{"formula": "monoclinic Gd2O3", "sg": "C2/m", "case": "(20-1) surface", "xc": "r2SCAN meta-GGA", "ionization energy [eV]": 6.09}
{"formula": "calcium zinc oxide (CaZn₂O₃)", "sg": "Cmc2₁", "xc": "r²SCAN, quasi-harmonic to first order", "thermal expansion along c at 300 K by r2SCAN [10⁻⁶/K]": 15.4}
{"formula": "KMgBi intermetallic", "sg": "P4/nmm", "xc": "r2SCAN meta-GGA", "shear modulus [GPa]": 14, "Young's modulus [GPa]": 36}
{"formula": "iron gallium boride (Fe₆Ga₂B)", "sg": "P6̄2m", "xc": "r²SCAN+DMFT at 600 K with a fixed double counting, paramagnetic, with an assumed rate for phonons", "resistivity at 600 K by DMFT [μΩ cm]": 135, "Seebeck coefficient at 600 K by DMFT [μV/K]": -3.9}
{"formula": "ordered Ga₀.₅Al₀.₅N", "sg": "P3m1", "case": "temperature: 300", "xc": "Boltzmann equation in the hybrid HSE06", "mean lattice thermal conductivity at 300 K by the Boltzmann equation in HSE06 [W/(m K)]": 189.63, "lattice thermal conductivity in its worst direction at 300 K by the Boltzmann equation in HSE06 [W/(m K)]": 138.58, "ratio of the best direction's lattice thermal conductivity to the worst's at 300 K by the Boltzmann equation in HSE06": 1.55, "mean width of the phonons, as a share of their frequency, at 300 K by the Boltzmann equation in HSE06 [%]": 0.30, "share of the lattice thermal conductivity that is tunnelling between modes at 300 K by the Boltzmann equation in HSE06 [%]": 0.00}
{"formula": "zircon-type ScVO4", "sg": "I41/amd", "xc": "AMSET without the carriers' screening of phonons (r²SCAN's bands fitted to HSE06's, with spin-orbit coupling)", "share of polar phonons in the pure crystal's scattering of electrons at 900 K [%]": 100, "ratio of the best axis's peak power factor with electrons at 900 K by AMSET to the worst axis's at that doping": 1.3, "peak power factor with electrons at 900 K by AMSET along the best axis [μW/(cm K²)]": 3.4, "conductivity with 10¹⁹ electrons per cm³ at 900 K by AMSET [S/cm]": 4, "mobility with 10¹⁹ electrons per cm³ at 900 K by AMSET [cm²/(V s)]": 2}
{"formula": "yttrium indium oxide (Y₄In₄O₁₁)", "sg": "P1", "xc": "r²SCAN+rVV10", "density [g/cm³]": 6.49, "energy above competing phases [meV/atom]": 125, "cohesive energy [eV/atom]": 5.90}
{"formula": "OSeZr", "sg": "P2₁3", "xc": "an optimally tuned hybrid (PBE-based, with a spin-orbit correction)", "computed excess of the least direct gap over the band gap, by the optimally tuned hybrid [eV]": 0.70}
{"formula": "zincblende InP", "sg": "F4̄3m", "xc": "HSE06+D3", "computed band gap [eV]": 1.59, "experimental value": "band gap 1.35 eV (300 K)"}
{"formula": "Ga₂SeTe₂", "sg": "Cc", "xc": "r²SCAN+rVV10", "shear modulus [GPa]": 19, "Young's modulus [GPa]": 48}
{"formula": "copper molybdenum oxide (Cu₂MoO₄)", "sg": "Fddd", "xc": "r²SCAN+U", "formation energy [eV per atom]": -1.27}
{"formula": "Sc₂ZrCo₉ intermetallic", "sg": "R3̄m", "case": "(011̄5) face", "xc": "r2SCAN meta-GGA", "work function [eV]": 3.92}
{"formula": "tantalum niobium carbide (TaNb₄C₄)", "sg": "C2/m", "xc": "r2SCAN meta-GGA", "bulk modulus [GPa]": 255}
{"formula": "Cs₃NdO₈P₂", "sg": "P2₁/m", "xc": "HSEsol", "remark": "4f moments left out", "magnetic moment [μB per atom]": 0.00}
{"formula": "copper gallium telluride (Cu₃GaTe₄)", "sg": "I4̄2m", "case": "(1 1 0) face", "xc": "r²SCAN+rVV10", "surface energy [J/m²]": 0.56}
{"formula": "magnesium mercury zinc oxide (MgHgZn₂O₄)", "sg": "I4̄2m", "xc": "r2SCAN meta-GGA", "magnetic moment [μB per atom]": 0.00}